Computed values

With MS2, we obtain for C5PbSi4 (space group I-4, #82) an electron band mass of 0.33 m₀. With GGA-PBEsol, we obtain for AlC2InSn4 (space group P-6m2, #187) an enthalpy of formation of 0.6 eV/atom. When unstrained ZnTe (zincblende, F-43m) is measured, the band gap is 2.28 eV (300 K). With HSE06@PBE, we obtain for ZnTe (space group P63mc) (+1.5% uniaxial strain along [11-20]) a theoretical minimum direct energy gap of 2.183 eV. Calculations on AuO2Y (space group P6_3/mmc, #194) (biaxially strained by -1.5% in the (0001) plane) with MACE-MPA-0 (machine-learned potential) yield a total energy per atom referenced to zero strain of 4.585 meV/atom and an average in-plane stress (tensile positive) of -2.867 GPa. With r²SCAN, we obtain for VTaO4 (space group I-4m2) (spins alternating (101) planes) (remark: doubtful: it includes the strain energy of another functional's geometry) a total energy referenced to the ferromagnetically initialised calculation of 101.3 meV per V atom. With GGA-PBE, we obtain for HfO6RuSr2 (space group I4/m, #87) (biaxially strained by +1% in the (100) plane) a lattice parameter c of 8.213 Å, a mass density of 6.880 g cm⁻³, an average nearest-neighbor distance of 2.144 Å, a shortest Sr nearest-neighbour distance of 2.658 Å, a longest center-to-vertex distance in the Sr coordination polyhedron of 3.107 Å and a strain component in the direction normal to (100) of -0.828 %. Experiment gives Ba2FeMoO6 (double perovskite, Fm-3m) a saturation moment per atom of 0.3 μB (polycrystal, high-field value, low temperature, SQUID magnetometry). Calculations on barium iron molybdate (space group P4/mmm, #123) (P4/mmm chemical order, 33% hetero-pairs) with PBE+U yield a magnetization M of 0.5 μB/atom. With GGA-PBEsol, we obtain for O6PbSrTi2 (space group P4/mmm, #123) (P4/mmm chemical order, 67% hetero-pairs) (remark: doubtful: the cell's symmetry or starting geometry may have kept it from a lower structure) an energy relative to the I-42m ordering of 2.131 meV/atom. With GFN1-xTB (tight binding), we obtain for ordered Ge0.25Si0.75 (space group P3m1, #156) (biaxially strained by -1% in the (10-10) plane) a lowest Γ-point phonon frequency excluding acoustic modes (imaginary reported as negative) of 73.12 cm⁻¹. With SevenNet-0 (machine-learned potential), we obtain for Au4Y3 (space group R-3, #148) an enthalpy of formation of -0.9 eV/atom. In the lab, BaTiO3 (P4mm) at ambient pressure shows a smallest direct gap of 3.05 eV (298 K, optical absorption). Calculations on rhombohedral barium titanate (space group R3m, #160) (at p = 5 GPa) with GW (G0W0 from LDA) yield a theoretical minimum direct energy gap of 4.288 eV. Calculations on AuZr2 (space group I4/mmm, #139) with r²SCAN yield an electronic DOS in a window of about ±0.2 eV centered on the Fermi energy of 0.443 states/eV per atom and a mean magnitude of the group velocity on the Fermi surface of 4.532 10⁵ m/s.